DFT results

crystal, system, functional, remark, result
hydrogen-passivated Si(100)-2×1 surface with one hydrogen atom on each dimer atom, "etch step (*Si)2(*SiH)SiI + I2(g) → (*Si)(*SiH)SiI2 + *SiI (I2 breaking the Si-Si back bond), 1.18 nm² cell", r²SCAN+rVV10, this method missed its lab check on barriers; a lower path may exist, activation barrier (from the adsorbed state) 1.54 eV; transition-state energy (relative to the separated reactants) 1.13 eV; reverse barrier 0.57 eV; overall barrier (largest rise from any state to a later one) 1.54 eV
α-cristobalite SiO2(101) with a surface chlorine density of 4.9 nm⁻², "etch step (*O)SiCl3 + Cl2(g) → *OCl + SiCl4(g) (Cl2 breaking the last Si-O back bond; once the site has reacted with 2 HCl), 1.63 nm² cell", r²SCAN+rVV10, this method missed its lab check on barriers; a lower path may exist, "activation barrier (from the adsorbed state) 2.72 eV; transition-state energy (relative to the separated reactants) 2.45 eV; reverse barrier (from the adsorbed products) 1.39 eV; overall barrier (largest rise from any state to a later one, desorption included) 2.72 eV"
β-Si3N4(0001) slab with 6.0 NH2 and 6.0 NH surface sites per nm², "reaction N-InMe(NH2)* + NH3 → N-In(NH2)2* + CH4 (co-reactant's ligand exchange; following N-H* + InMe3 → N-InMe2* + CH4 and then N-InMe2* + NH3 → N-InMe(NH2)* + CH4; the grafted In is bonded to one N and two NH2 of the surface), 1.50 nm² cell", r²SCAN+rVV10, this method missed its lab check on barriers, activation barrier (from the adsorbed state) 1.53 eV; transition-state energy (relative to the separated reactants) 1.12 eV; reverse barrier (from the adsorbed products) 1.77 eV
otherwise H-covered Ge(001)-2×1, "reaction SiH2CH3* + H* → SiH2* + CH4(g) (elimination from an adsorbed fragment; the group's CH3 leaves with the other site's H) at the two atoms of one dimer (Ge-SiH2CH3 and Ge-H), 2.56 nm² cell", RPBE//r²SCAN+rVV10, not checked against measurements, activation barrier (largest rise from a minimum to a saddle) 2.41 eV